Simulation summary

## a single S adatom on Rh(111)
DFT-PBEsol results
shortest distance to an Rh atom at the most stable adsorption site: 2.24 angstrom
zad − z_top(clean) at the lowest-energy site: 1.67 angstrom
q_Bader at the most stable adsorption site: -0.22 e
magnitude of the adatom's Hirshfeld magnetic moment (spin only) at the lowest-energy site: 0.00 μ_B
ΔE_hcp-fcc: 0.017 eV